- SrLaAuSTe2 in Cmcm, biaxial ε∥ = +1.6%, (001) plane: HISS calculated smallest direct gap 1.692 eV
- B2 AuMg in Pm-3m, biaxial ε∥ = +2.25%, (001) plane: EAM (force field) energy difference ΔE with respect to the unstrained lattice -2.863 meV/atom, mean in-plane normal stress in the tension-positive convention -0.964 GPa
- TeSe3O in P1, biaxial ε∥ = +2%, (010) plane: MACE-MPA-0 (machine-learned potential) volume per atom 29 Å³/atom
- LiAgGa2Te4 in I-42m: BEEF-vdW VRH shear modulus G 14.27 GPa, VRH Young's modulus 37.22 GPa, C11 43.84 GPa, C12 27.70 GPa, C13 24.19 GPa
- Al2CO in R-3m: PBEsol on HSE06 bands + spin-orbit coupling electron mobility averaged over all directions at 300 K 494.9 cm2/V·s, basal-plane component of the electron mobility tensor at 300 K 371.7 cm2/V·s, electron mobility (∥ c, 300 K) 741.5 cm2/V·s, orientation-averaged mobility of holes at 300 K 33.67 cm2/V·s, μh (⊥ c, 300 K) 50.49 cm2/V·s, hole mobility along the c axis at 300 K 0.025 cm2/V·s
- CaSc2SnO6 in R3: r²SCAN density ρ 4.604 g/cm3, mean distance to the closest neighbouring atom 2.074 angstrom, lattice parameter along the a axis 5.447 angstrom, unit-cell parameter c 14.52 angstrom, ⟨dNN⟩ (Sc site, 6-fold coordination) 2.137 angstrom
- Ba2NiCuAs2 in P-6m2: r²SCAN (remark: doubtful) ρph(300 K) in the ab plane 22.93 micro-ohm cm, phonon-limited electrical resistivity ρc at 300 K 5660 micro-ohm cm, e-ph coupling constant 0.223, 300 K electron mean free path 9.781 nm
- Cs3RbAu2P2 in Pm: SevenNet-l3i5 (machine-learned potential) minimum optical phonon frequency ω_min at the Γ point (imaginary modes negative) 27.54 cm⁻¹